ordered HfSnS2.5Se1.5 in P3m1, arsenic substituting for sulfur (site 4 of 5), site fraction 1/15; r²SCAN0 (remark: doubtful); computed largest energy gap near the Fermi level 1.265 eV; net spin magnetic moment per cell 0.000 μ_B; largest single-site spin moment (m_max) 0.100 μ_B
ullmannite-type IrSbSe in P213, Sn substituting for Sb, 1 in 8; DFT-LDA; computed largest energy gap near the Fermi level 0.941 eV; computed energy gap between occupied and unoccupied states 0.000 eV
ordered Mg0.5Zn1.5SiO4 in Imm2; r2SCAN meta-GGA; computed largest energy gap near the Fermi level 3.006 eV; computed energy gap between occupied and unoccupied states 3.006 eV
MgZn7S4Se4 in P1, neutral Se vacancy (site 2 of 4), 32-atom cell; HSE06 hybrid DFT; computed largest energy gap near the Fermi level 2.808 eV; computed energy gap between occupied and unoccupied states 2.808 eV
Zn2STe in Cm, neutral H interstitial, 36-atom cell; DFT (PBEsol); computed largest energy gap near the Fermi level 0.647 eV; computed energy gap between occupied and unoccupied states 0.000 eV; vs expt.: undoped ZnS0.5Te0.5 (alloy): band gap 2.36 eV
BaAs2O6 in C2/c, phosphorus substituting for arsenic (6-fold site), site fraction 1/8; r²SCAN+D3(BJ); computed largest energy gap near the Fermi level 4.000 eV; computed energy gap between occupied and unoccupied states 4.000 eV
VSe (vanadium selenide) in Cmcm, molybdenum substituting for vanadium, site fraction 1/16; HLE16 (remark: doubtful: the moment doesn't fit the electron count, so bands are partly filled on this k-mesh); computed largest energy gap near the Fermi level 0.374 eV; computed energy gap between occupied and unoccupied states 0.000 eV
SrCuBiSe3 in P-1, neutral Bi-on-Sr antisite, 36-atom cell; HSE06 hybrid DFT; computed largest energy gap near the Fermi level 0.597 eV; computed energy gap between occupied and unoccupied states 0.000 eV
MgHgZn4Te6 (magnesium mercury zinc telluride) in P3m1, beryllium substituting for magnesium, site fraction 1/4; LC-ωPBE; computed largest energy gap near the Fermi level 6.063 eV; computed energy gap between occupied and unoccupied states 6.063 eV
Li5AuO4 (lithium gold oxide) in C2/m, phosphorus substituting for oxygen, site fraction 1/16; HSE06 hybrid DFT; computed largest energy gap near the Fermi level 1.628 eV; computed energy gap between occupied and unoccupied states 1.628 eV; net spin magnetic moment per cell 1 μ_B; largest single-site spin moment (m_max) 0.412 μ_B
CuPbAsS3 in Pmn21; B3LYP; computed largest energy gap near the Fermi level 2.095 eV; computed energy gap between occupied and unoccupied states 2.095 eV; vs expt.: band gap 1.31 eV (orthorhombic)
Ag3TeSe3Br in R3m, phosphorus substituting for selenium, site fraction 1/12; HSEsol; computed largest energy gap near the Fermi level 0.708 eV; computed energy gap between occupied and unoccupied states 0.708 eV; net spin magnetic moment per cell 1 μ_B; largest single-site spin moment (m_max) 0.358 μ_B
ordered Sc0.625Al0.375N in P-4, carbon substituting for nitrogen (next to 2 Al and 2 Sc), site fraction 1/16; DFT (PBEsol) (remark: doubtful); computed largest energy gap near the Fermi level 1.345 eV
ZrNH in F-43m, neutral nitrogen vacancy defect, calculated in a cell of 48 atoms; HSE06 hybrid DFT; computed largest energy gap near the Fermi level 0.689 eV; computed energy gap between occupied and unoccupied states 0.000 eV
PdTl2Cl6 (palladium thallium chloride) in Fm-3m; HSE06 hybrid DFT; computed largest energy gap near the Fermi level 2.283 eV; computed energy gap between occupied and unoccupied states 2.283 eV
Cs4Cu2SbBi in Amm2, magnesium substituting for copper, site fraction 1/8; r²SCAN+rVV10 (remark: doubtful: the cells may be in different spin or electronic states, so their differences needn't come from the stated change); computed largest energy gap near the Fermi level 1.072 eV; computed energy gap between occupied and unoccupied states 0.000 eV
NaBi2TaO6 (sodium bismuth tantalum oxide) in R3, molybdenum substituting for tantalum, site fraction 1/4; HSE03 (remark: doubtful: the cell isn't fully relaxed); computed largest energy gap near the Fermi level 2.213 eV; computed energy gap between occupied and unoccupied states 2.213 eV; net spin magnetic moment per cell 1 μ_B; largest single-site spin moment (m_max) 0.493 μ_B
Ga3PAsSb in P3m1, germanium substituting for phosphorus (site 1 of 2), site fraction 1/8; HSE06 hybrid DFT; computed largest energy gap near the Fermi level 0.361 eV; computed energy gap between occupied and unoccupied states 0.000 eV
ordered ZnSe0.25Te0.75 in P-43m; HSE12; computed largest energy gap near the Fermi level 2.327 eV; computed energy gap between occupied and unoccupied states 2.327 eV
rhombohedral BaBiO3 in R-3, zinc substituting for bismuth (site 2 of 2), site fraction 1/6; HSE06 hybrid DFT (remark: doubtful: the cell isn't fully relaxed); computed largest energy gap near the Fermi level 0.461 eV; computed energy gap between occupied and unoccupied states 0.000 eV
Ga4Al2PAs5 in Pm, neutral aluminum vacancy defect (site 2 of 2), calculated in a cell of 24 atoms; DD-PBE0; computed largest energy gap near the Fermi level 0.679 eV; computed energy gap between occupied and unoccupied states 0.000 eV
rock-salt PbTe in Fm-3m; mBJ; computed largest energy gap near the Fermi level 1.215 eV; computed energy gap between occupied and unoccupied states 1.215 eV; vs expt.: band gap 0.31 eV (rock salt, 300 K)
ordered Mg0.25Cd0.75S0.25Se0.75 in Cm, lithium substituting for magnesium, site fraction 1/4; r²SCAN+rVV10; computed largest energy gap near the Fermi level 1.612 eV; computed energy gap between occupied and unoccupied states 0.000 eV
In6GaAlN8 in Cm, neutral In vacancy (site 4 of 6), 32-atom cell; B3PW91; computed largest energy gap near the Fermi level 1.331 eV; computed energy gap between occupied and unoccupied states 1.331 eV; net spin magnetic moment per cell 3 μ_B; largest single-site spin moment (m_max) 0.584 μ_B
InAl7As8 in Pmm2; B3PW91; computed largest energy gap near the Fermi level 2.439 eV; computed energy gap between occupied and unoccupied states 2.439 eV
HfTiSi2O8 in C222; HSE06 hybrid DFT; computed largest energy gap near the Fermi level 4.138 eV; computed energy gap between occupied and unoccupied states 4.138 eV
thortveitite-type Sc2Ge2O7, tin substituting for germanium, site fraction 1/6; GW (G0W0@r²SCAN); computed largest energy gap near the Fermi level 6.329 eV; computed energy gap between occupied and unoccupied states 6.329 eV
ordered Ge0.75Si0.25 in R3m, lead substituting for germanium (site 4 of 12), site fraction 1/36; PBEsol0; computed largest energy gap near the Fermi level 1.488 eV; computed energy gap between occupied and unoccupied states 1.488 eV
Mo4S3Se2Te3 in Pm, neutral Mo vacancy (next to 4 S and 2 Te), 24-atom cell; ωB97X; computed largest energy gap near the Fermi level 4.811 eV; computed energy gap between occupied and unoccupied states 4.811 eV
zinc-blende InP, beryllium substituting for indium, site fraction 1/16; HSE06 hybrid DFT; computed largest energy gap near the Fermi level 1.538 eV; computed energy gap between occupied and unoccupied states 0.000 eV; vs expt.: undoped InP (F-43m): band gap 1.35 eV (300 K)
La2PoH4 in R-3m, antimony substituting for polonium, site fraction 1/4; r2SCAN meta-GGA; computed largest energy gap near the Fermi level 1.314 eV; computed energy gap between occupied and unoccupied states 0.000 eV
Ag2SiSe3 in P2_1/c, sulfur substituting for selenium (4-fold site), site fraction 1/12; r2SCAN meta-GGA; computed largest energy gap near the Fermi level 1.198 eV; computed energy gap between occupied and unoccupied states 1.198 eV